Simulation summary

| Formula | Space group | Case | Method | Remark | Result |
|---|---|---|---|---|---|
| Ca2LaGaS5 | P21/m | - | DFT (r2SCAN) | - | crystallographic density Dx 3.44 g/cc; energy relative to competing phases 108 meV per atom; E_coh 4.79 eV atom⁻¹ |
| FePdSb4 | #18 | - | DFT (r2SCAN) | - | theoretical band-gap energy 0.00 eV |
| CsAs2Cl7 | #62 | - | DFT (r2SCAN) | - | heat of formation -1.13 eV atom⁻¹ |
| TaSiO4 | #12 | - | DFT (r2SCAN) | - | volume per atom 14.3 Å^3/atom |
| CaAgCuCl4 | #123 | - | DFT (r2SCAN) | - | crystallographic density Dx 3.58 g/cc; energy relative to competing phases 185 meV per atom; E_coh 3.35 eV atom⁻¹ |
| Rh2NbSn | I4/mmm | - | DFT (r2SCAN) | the magnetic order is undecided | total magnetic moment per atom 0.14 μ_B/atom |
| Ti3V10O16 | #166 | - | r2SCANh | - | maximum local magnetic moment 2.14 μB; saturation magnetization 0.00 T |
| Zr3CoZn | #63 | - | DFT (r2SCAN) | - | crystallographic density Dx 7.11 g/cc; energy relative to competing phases 122 meV per atom; E_coh 4.79 eV atom⁻¹; N(EF) 0.64 per eV per atom |
| ordered Hg0.5Zn0.5F2 | #36 | - | DFT (r2SCAN) | - | crystallographic density Dx 7.38 g/cc; energy relative to competing phases 76 meV per atom; E_coh 2.91 eV atom⁻¹ |
| Ir2MnGa | Fm-3m | - | LDA, by the generalised Bloch theorem | - | spin-spiral stabilisation energy relative to the most stable collinear order (generalised Bloch theorem) 0.0 meV per magnetic atom |
| SrPrEuNbO6 | #2 | - | a test of r2SCAN's magnetic order (no splitting calculated) | not an altermagnet | average altermagnetic spin splitting (HSE06) 0.000 eV |
| Pd5As3 | #11 | - | r2SCAN+rVV10 | - | crystallographic density Dx 9.72 g/cc; energy relative to competing phases -1 meV per atom; E_coh 4.31 eV atom⁻¹; N(EF) 0.37 per eV per atom |
| Mn2RhPt | #47 | - | DFT (r2SCAN) | - | heat of formation -0.59 eV atom⁻¹ |
| InGe2 | #147 | - | DFT (r2SCAN) | - | total magnetic moment per atom 0.00 μ_B/atom |
| MgScGaO4 | #13 | - | r2SCAN+U | - | heat of formation -2.97 eV atom⁻¹ |
| CsBH4 | F-43m | - | AFQMC on cohesion (with the RPA's size correction) | - | cohesive energy from auxiliary-field quantum Monte Carlo 3.16 eV atom⁻¹; relative correlation contribution to the cohesive energy 22 % |
| CuAlBPN4 | #82 | (103) slab | DFT (r2SCAN) | - | surface energy σ 1.86 J/m2 |
| SrCu2S2 | #141 | - | DFT (r2SCAN) | - | volume per atom 22.1 Å^3/atom |
| Fe2Pt | #141 | - | DFT (r2SCAN) | - | crystallographic density Dx 12.69 g/cc; energy relative to competing phases 34 meV per atom; E_coh 5.22 eV atom⁻¹; N(EF) 0.64 per eV per atom |
| Ti7MnAl24 | #221 | - | DFT (r2SCAN) | - | modulus of rigidity (G) 78 GPa; Young's modulus E 190 GPa |
| infinite-layer CaCuO2 | - | - | hybrid DFT (HSE06) | - | theoretical Eg^dir 3.08 eV |
| CuNiPd3Se4 | P21 | - | DFT (r2SCAN) | - | volume per atom 18.2 Å^3/atom |
| V6ZnSn | #51 | spin-paired calculation | DFT (r2SCAN) | - | volume per atom 14.3 Å^3/atom |
| Mn3Bi | #194 | - | DFT (r2SCAN) | - | maximum local magnetic moment 3.94 μB; saturation magnetization 0.00 T; spin polarization ratio at the Fermi energy (absolute value) 0.00 %; energy of the lowest non-ferromagnetic order relative to the ferromagnetic state -27.2 meV per magnetic atom |